Computed values

Task: estimate the PBEsol result for CoNi5 in P-6m2, no. 187.
Answer: bulk modulus 231 GPa

Q: What does HSE06 give for CsNaTe in P-6m2, no. 187?
A: The calculated Eg is 2.44 eV.